Simulation summary

crystal & space group & system & method & difference between the largest and the smallest expansion along the cell's axes, from 300 K to 1200 K, in dynamics under a universal potential [10⁻⁶/K] \\
\hline
Zr3O3N2 & P-1 & temperature: 1200 & PET-MAD & 1.6 \\